First-principles data

| Compound | Symmetry | System | Functional | Remark | Result | measured |
|---|---|---|---|---|---|---|
| potassium sodium phosphide (KNa2P) | No. 225 | (1 1 0) face, 7.6 Å film | HSE06 | - | electron affinity χ 2.7 eV | - |
| La-Ni-Ir-Zn compound La3NiIr2Zn3 | No. 189 | - | PBEsol | - | enthalpy of formation -0.5 eV/atom | - |
| magnesium copper selenide (MgCu2Se2) | No. 166 | (11-20) face, 15.7 Å film | HSE06 | - | calculated band gap 1.5 eV | - |
| Ti-Nb-Bi compound Ti6NbBi | No. 38 | Bi-site Pb (Pb_Bi), 1 in 4 | BLYP | - | density of states within about 0.4 eV of the Fermi energy 1.270 states/eV per atom | - |
| Rb10CuAuO4Te2 | No. 139 | - | r²SCAN | - | calculated band gap 1.2 eV | - |
| Ba-Pt-Bi compound BaPtBi3 | No. 1 | Ba-site K (K_Ba), 1 in 6 | PBEsol | - | energy of substitution 1.4 eV | - |
| Ba-In-Ga compound Ba3In3Ga2 | No. 194 | neutral vacant Ba site (Vac_Ba) (14-fold site), 32-atom cell, from the pure elements | HSE06 | doubtful: it includes the strain energy of another functional's geometry | defect formation energy 2.2 eV | - |
| Mg-Sc-Rh-Pd compound MgScRhPd | No. 216 | (1 1 0) face, 8.9 Å film | PBEsol | - | vacuum work function 4.1 eV | - |
| Co4CuGa5 | P4/mmm | - | PBEsol | - | density of states within about 0.2 eV of the Fermi energy 0.511 states/eV per atom; near-EF spin polarization 5.10 %; VRH shear modulus G 67.73 GPa; VRH-averaged elastic modulus E 180.1 GPa; elastic stiffness c11 225.0 GPa; elastic stiffness c12 149.6 GPa | - |
| Pd-Ni-Au-In compound PdNiAuIn2 | No. 156 | (11-20) face, 8.7 Å film | HISS | - | calculated band gap 0.0 eV | - |
| (0 1 0)-oriented GaAlBAs3 surface | No. 8 | 5.6 Å film | r²SCAN | - | calculated lowest direct bandgap 0.762 eV | - |
| yttrium rhodium boride (YRh3B2) | No. 191 | B-site Cl (Cl_B), 1 in 12 | r²SCAN-L | - | density of states within about 0.4 eV of the Fermi energy 0.377 states/eV per atom | - |
| TiTaMo4 | Cmmm | - | PBEsol | - | bulk modulus B0 237 GPa | - |
| (0 1 0)-oriented Hg3STe2 surface | No. 36 | 7.7 Å film | r²SCAN+D3(BJ) | - | calculated band gap 1.0 eV | - |
| calcium lanthanum ruthenium oxide (CaLa2RuO6) | No. 14 | - | HSE06 | - | calculated ε(lowest unoccupied) − ε(highest occupied) 1.958 eV; maximum site-projected spin moment 1.367 μB | - |
| antiperovskite Fe3NiN | - | - | TM | - | density of states within about 0.4 eV of the Fermi energy 0.894 states/eV per atom; near-EF spin polarization -57.93 %; maximum site-projected spin moment 2.442 μB | - |
| FrYPo2 | No. 194 | - | HSE12s | - | calculated max. energy gap near EF 1.760 eV; calculated ε(lowest unoccupied) − ε(highest occupied) 1.760 eV | - |
| La3AgSiSe7 | No. 173 | Se-site S (S_Se) (site 1 of 3), 1 in 28 | HSE06 | - | calculated max. energy gap near EF 2.507 eV; calculated ε(lowest unoccupied) − ε(highest occupied) 2.507 eV | - |
| barium arsenide (Ba2As) | No. 225 | (1 1 0) face, 13.6 Å film | vdW-DF2 | - | density of states within about 0.2 eV of the Fermi energy 1.236 states/eV per atom | - |
| 1T-niobium disulfide | - | S-site As (As_S), 1 in 18 | rVV10 | - | energy of substitution 1.6 eV | - |
| ordered Hf0.5Ti0.5V5 | No. 12 | - | AM05 | doubtful: it includes the strain energy of another functional's geometry | enthalpy of formation 0.1 eV/atom | - |
| W3Ru | Pm-3n | - | MS0 | - | density of states within about 0.4 eV of the Fermi energy 0.925 states/eV per atom | - |
| TiP2O6F2 | No. 164 | two-dimensional crystal, 1 layer | LDA | doubtful: it includes the strain energy of another functional's geometry | enthalpy of formation -2.8 eV/atom | - |
| Y-Ni-Sn compound Y2Ni2Sn | - | (100) thin film, about 7 Å thick (on the ordered crystal's own axes), with Pt for the outermost Ni | r²SCAN | - | density of states within about 0.2 eV of the Fermi energy 0.559 states/eV per atom | - |
| ordered Sn0.6Ge0.4 | No. 5 | - | r²SCAN | - | density of states within about 0.4 eV of the Fermi energy 0.078 states/eV per atom | - |
| C15 TaCr2 | - | Cr-site Mo (Mo_Cr), 1 in 16 | rMS-RPBEl | - | energy of substitution 0.3 eV | - |
| In5AsSb4 | Cm | (010) surface, 4.6 Å film | HSE06 | - | calculated band gap 1.7 eV | - |
| CdO | P63/m | - | HSE06 | - | calculated band gap 1.5 eV | CdO (Fm-3m): optical gap 2.1 eV (mostly optical values, may exceed electronic gap) |
| beryllium thallium chloride (BeTlCl3) | No. 12 | (1 1 0) face, 6.8 Å film | vdW-DF2 | - | calculated lowest direct bandgap 4.245 eV | - |
| Sc-Fe-Co compound Sc4FeCo3 | No. 139 | Co-site Ga (Ga_Co) (site 1 of 2), 1 in 12 | OFR2 | - | density of states within about 0.4 eV of the Fermi energy 0.623 states/eV per atom | - |
| silver zinc fluoride (Ag3Zn2F8) | No. 12 | (1 1 0) face, 11.1 Å film | HSE12s | - | electron affinity χ 8.4 eV | - |
| Cr-Pd-Au compound CrPd4Au4 | No. 139 | (1 0 0) face, 8.4 Å film | HSEsol | not the ground state | vacuum work function 4.9 eV | - |